In experiments on TiO2 (anatase, I41/amd), the ionisation energy is 7.3 eV (valence band maximum relative to vacuum).
Task: estimate the HSEsol result for the (100) face of baddeleyite-type TiO2 (4.7 Å film).
Answer: ionization potential 8.8 eV

Q: What does GGA-PBEsol give for the (11-20) surface of InAlO3 [R3m] (9.7 Å film)?
A: The ionization potential is 5.7 eV.

Task: estimate the GGA-PBEsol result for the (11-20) face of α-NaAlO2 (8.6 Å film).
Answer: ionization potential 5.0 eV

Q: What does GGA-PBE give for the (110) surface of YPbPS [P4/mmm] (8.7 Å film)?
A: The ionization potential is 3.2 eV.